First-principles data

Formula & Case & Method & Remark & Structural relaxation energy of the q = +1 state from the atomic positions of the q = 0 state [eV] \\
\hline
monoclinic HfO$_{2}$ & H–H complex (H$_{\mathrm{i}}$–H$_{\mathrm{i}}$), spin magnetic moments of 1 and 0 μB in charge states +1 and 0, respectively, metastable in charge state +1 & DD-r²SCAN & one charge is never the lowest (negative U); from an extrapolated curve; such values missed their lab check & 2.19 \\